With DFT-PBE, we obtain for neutral indium on the gallium site (next to 3 As and 1 P) in In2GaPAs2 in P1, triclinic (24-atom cell, from the pure elements) an energy of formation of 0.2 eV. With DFT-PBEsol, we obtain for a freestanding sheet of NbReS4 an electron affinity of 4.4 eV.